DFT results

tetragonal Ni<sub>3</sub>CoO<sub>4</sub> [I4/mmm] by harmonic phonons (r2SCAN, with PBEsol+U's Born charges) → r2SCAN wavenumber of the lowest Γ-point optical phonon (negative when imaginary) 167 cm-1, highest zone-centre mode frequency from r²SCAN, neglecting LO–TO splitting 456 cm-1, lowest cell-doubling phonon frequency (r2SCAN, negative if imaginary) 118 cm-1, max. imag. phonon freq. (r2SCAN, listed as negative, 0 if none) 0 cm-1, phonon cutoff frequency from r2SCAN 572 cm-1, average phonon frequency (r2SCAN) 307 cm-1
tetragonal Fe<sub>8</sub>Ge<sub>2</sub>Si<sub>9</sub> [P4/mmm] by r2SCAN+rVV10, harmonic → r2SCAN wavenumber of the lowest Γ-point optical phonon (negative when imaginary) 29 cm-1, highest zone-centre mode frequency from r²SCAN, neglecting LO–TO splitting 523 cm-1, lowest cell-doubling phonon frequency (r2SCAN, negative if imaginary) 11 cm-1, max. imag. phonon freq. (r2SCAN, listed as negative, 0 if none) 0 cm-1, phonon cutoff frequency from r2SCAN 524 cm-1, average phonon frequency (r2SCAN) 296 cm-1
Sc2Zr2Ta7C9 [R-3m] by r2SCAN, harmonic → r2SCAN wavenumber of the lowest Γ-point optical phonon (negative when imaginary) 40 cm-1, highest zone-centre mode frequency from r²SCAN, neglecting LO–TO splitting 713 cm-1, lowest cell-doubling phonon frequency (r2SCAN, negative if imaginary) 23 cm-1, max. imag. phonon freq. (r2SCAN, listed as negative, 0 if none) 0 cm-1, phonon cutoff frequency from r2SCAN 713 cm-1, average phonon frequency (r2SCAN) 370 cm-1
cubic ScCoNi<sub>4</sub> [F-43m] by r2SCAN, harmonic → r2SCAN wavenumber of the lowest Γ-point optical phonon (negative when imaginary) 99 cm-1, highest zone-centre mode frequency from r²SCAN, neglecting LO–TO splitting 390 cm-1, lowest cell-doubling phonon frequency (r2SCAN, negative if imaginary) 87 cm-1, max. imag. phonon freq. (r2SCAN, listed as negative, 0 if none) 0 cm-1, phonon cutoff frequency from r2SCAN 390 cm-1, average phonon frequency (r2SCAN) 189 cm-1